Calculations on the reaction AlCpCl2* → AlCl2* + (Cp)* on Al/Co-terminated CoAl(110) with harmonic transition-state theory on RPBE//rev-vdW-DF2 (remark: may include the slab's own magnetism) yield a log10 of the forward rate constant in s⁻¹ (200 °C) of 9.2, a log10 of the forward rate constant in s⁻¹ (300 °C) of 10.0, a log10 of the forward rate constant in s⁻¹ (400 °C) of 10.6, a log10 of the backward rate constant in s⁻¹ (300 °C, per site at unit coverages) of 10.4 and a log10 of the reaction probability per collision from the gas (300 °C) of 0.0.

Calculations on the reaction HCOOH* → HCO* + OH* on Ru(0001) precovered with 1.3 PhEt per nm² (1.59 nm² cell, PhEt: ethylbenzene) with harmonic transition-state theory on optB88-vdW//rev-vdW-DF2 (remark: the same calculation in rev-vdW-DF2 missed its lab check on clean surfaces' barriers) yield a log10 of the forward rate constant in s⁻¹ (200 °C) of 10.4, a log10 of the forward rate constant in s⁻¹ (300 °C) of 10.7 and a log10 of the forward rate constant in s⁻¹ (400 °C) of 10.9.

With harmonic transition-state theory on rev-vdW-DF2, we obtain for the reaction NH2* + O* → NH* + OH* on the Cu(111) surface (remark: this method missed its lab check on barriers) a log10 of the forward rate constant in s⁻¹ (200 °C, per site at unit coverages) of 6.7, a log10 of the forward rate constant in s⁻¹ (300 °C, per site at unit coverages) of 7.8, a log10 of the forward rate constant in s⁻¹ (400 °C, per site at unit coverages) of 8.5 and a log10 of the backward rate constant in s⁻¹ (300 °C, per site at unit coverages) of 6.0.

Calculations on the reaction CH3CH(CH3)NCHCHO* + O* → CH3CH(CH3)NCHCO* + OH* on the Ni(111) surface with harmonic transition-state theory on r2SCAN+rVV10//rev-vdW-DF2 (remark: the same calculation in rev-vdW-DF2 missed its lab check on barriers) yield a log10 of the forward rate constant in s⁻¹ (200 °C, per site at unit coverages) of 2.4, a log10 of the forward rate constant in s⁻¹ (300 °C, per site at unit coverages) of 4.3, a log10 of the forward rate constant in s⁻¹ (400 °C, per site at unit coverages) of 5.6 and a log10 of the backward rate constant in s⁻¹ (300 °C, per site at unit coverages) of 3.1.

With harmonic transition-state theory on r2SCAN+rVV10//rev-vdW-DF2, we obtain for the CH4* → CH3* + H* step on ruthenium/silicon-terminated CsCl-type RuSi(110) (remark: the same calculation in rev-vdW-DF2 missed its lab check on barriers) a log10 of the forward rate constant in s⁻¹ (200 °C) of 0.9, a log10 of the forward rate constant in s⁻¹ (300 °C) of 2.6, a log10 of the forward rate constant in s⁻¹ (400 °C) of 3.8, a log10 of the backward rate constant in s⁻¹ (300 °C, per site at unit coverages) of 8.4 and a log10 of the reaction probability per collision from the gas (300 °C) of -8.7.

With harmonic transition-state theory on optB88-vdW//rev-vdW-DF2, we obtain for AlBr* → Al* + Br* on Mo(111) (remark: the same calculation in rev-vdW-DF2 missed its lab check on barriers) a log10 of the forward rate constant in s⁻¹ (200 °C) of 11.6, a log10 of the forward rate constant in s⁻¹ (300 °C) of 11.7, a log10 of the forward rate constant in s⁻¹ (400 °C) of 11.8, a log10 of the backward rate constant in s⁻¹ (300 °C, per site at unit coverages) of 7.3 and a log10 of the reaction probability per collision from the gas (300 °C) of 0.0.

Calculations on the reaction (MeCp)* + O* → cyclo[C(CH2)CHCHCHCH]* + OH* on Rh(211) with harmonic transition-state theory on rev-vdW-DF2 (remark: this method missed its lab check on barriers) yield a log10 of the forward rate constant in s⁻¹ (200 °C, per site at unit coverages) of 2.8, a log10 of the forward rate constant in s⁻¹ (300 °C, per site at unit coverages) of 4.5, a log10 of the forward rate constant in s⁻¹ (400 °C, per site at unit coverages) of 5.7 and a log10 of the backward rate constant in s⁻¹ (300 °C, per site at unit coverages) of 0.9.

Calculations on the reaction W(CH3NCH2)* → W* + CH3NCH2* on Si-terminated tetragonal WSi2(112) with harmonic transition-state theory on rev-vdW-DF2 (remark: this method missed its lab check on barriers; an earlier saddle may be higher) yield a log10 of the forward rate constant in s⁻¹ (200 °C) of -2.7, a log10 of the forward rate constant in s⁻¹ (300 °C) of 0.1 and a log10 of the forward rate constant in s⁻¹ (400 °C) of 2.0.